First-principles data

In8B2AsPSb8 (C222); GGA-PBEsol; density of states within about 0.4 eV of the Fermi level 0.136 states/eV per atom